Simulation summary

tetragonal Ag₁₄InSn (space group P4/mmm); MS-B86bl; density of states within about 0.4 eV of the Fermi energy 0.284 states/eV per atom
orthorhombic NbW₃S₂Se₆ (space group Imm2); r2SCAN+D3(BJ); density of states within about 0.4 eV of the Fermi energy 0.324 states/eV per atom
triclinic Sc₅SiTe₅ (space group P-1), P_Te (site 3 of 3), 1 in 15; SCAN+rVV10; density of states within about 0.4 eV of the Fermi energy 0.248 states/eV per atom
tetragonal Pt₂Si (space group I4/mmm), Ga_Pt, 6.25% Ga; HSE06; density of states within about 0.4 eV of the Fermi energy 0.267 states/eV per atom
orthorhombic LaY₂Ag₆Al₆ (space group Fmmm); TM; density of states within about 0.4 eV of the Fermi energy 0.522 states/eV per atom
Cu2InBi2Se2O4 (space group I4/mmm), Sn substituting for In, 1 in 4; r2SCAN+rVV10; density of states within about 0.4 eV of the Fermi energy 0.209 states/eV per atom
hexagonal Ba₃CaGa₃ (space group P6₃/mmc); mBEEF; density of states within about 0.4 eV of the Fermi energy 0.577 states/eV per atom
Ba2Ti2O5 (space group P4/mmm), neutral He interstitial, 36-atom cell; optB88-vdW; density of states within about 0.4 eV of the Fermi energy 0.386 states/eV per atom
tetragonal AuCu₂Ag (space group P4/mmm); GGA-PBEsol; density of states within about 0.4 eV of the Fermi energy 0.285 states/eV per atom
tetragonal LaCuAlSi₂ (space group I-4m2); GGA-PBEsol; density of states within about 0.4 eV of the Fermi energy 0.407 states/eV per atom
trigonal Sn₂GeSi₉ (space group P3m1), Al_Ge, 1 in 4; GGA-PBEsol; density of states within about 0.4 eV of the Fermi energy 0.126 states/eV per atom
rhombohedral Hf₂TaNbC₄ (space group R-3m); BEEF-vdW; density of states within about 0.4 eV of the Fermi energy 0.295 states/eV per atom